First-principles data

[DFT (r2SCAN)] Sc2CrAl3 (R-3m, #166): magnetic moment per atom = 0.0 Bohr magnetons per atom